DFT results

HSE06-D3(BJ)//r2SCAN+rVV10 run on Si(100)-2×1 with the dangling bond of every dimer atom saturated by one Cl, etch step (*O)(*Si)(*SiCl)SiCl + Cl2(g) → (*O)(*Si)SiCl2 + *SiCl2 (Cl2 breaking the Si-Si dimer bond; O inserted in one of its back bonds), lateral cell size: 1.18 nm² (remark: its k-points omit Γ, so the gap may be too wide) finished: calculated thin-slab energy gap before the reaction step, taking surface states into account = 2.16 eV, vacuum-aligned HOMO level of the starting slab = -6.61 eV, E_LUMO − E_vac of the slab before reaction = -4.45 eV, calculated electronic gap of the thin slab model at the TS geometry, counting surface states = 1.71 eV
HSE06-D3(BJ)//r2SCAN+rVV10 run on single-silanol-terminated (101) surface of α-cristobalite SiO2 with a hydroxyl density of 4.9 nm⁻², etch step (*O)3SiH + HF(g) + H2O(g) → (*O)3SiF + H2(g) + H2O(g) (HF replacing H, with H2O as the proton's relay), lateral cell size: 1.63 nm² finished: calculated thin-slab energy gap before the reaction step, taking surface states into account = 7.73 eV, vacuum-aligned HOMO level of the starting slab = -9.00 eV, E_LUMO − E_vac of the slab before reaction = -1.27 eV, calculated electronic gap of the thin slab model at the TS geometry, counting surface states = 6.74 eV, calculated electronic band gap of the thin slab model at the end of the step, including surface states, with any evolved gas removed = 7.75 eV, vacuum-aligned highest occupied level of the product slab, free of gaseous products = -9.15 eV
HSE06-D3(BJ)//r2SCAN+rVV10 run on (0001)-oriented beta-Si3N4 with surface concentrations of 6.0 NH2/nm2 and 6.0 NH/nm2, reaction N-H* + AlMe2(OiPr) → N-AlMe2* + iPrOH (first ligand exchange), computational cell spanning 1.50 nm^2 finished: calculated E_LUMO − E_HOMO of the thin slab before the step (surface states counted) = 4.14 eV, vacuum-referenced highest occupied level of the unreacted slab = -4.87 eV, vacuum-referenced LUMO level of the slab prior to the reaction = -0.73 eV, calculated E_gap (thin slab, incl. surface states, TS) = 4.25 eV, calculated gap between the highest occupied and lowest unoccupied levels of the reacted thin slab (surface states included, any gaseous product removed) = 4.12 eV, vacuum-aligned highest occupied eigenvalue of the slab in the final state without any gas-phase product = -5.02 eV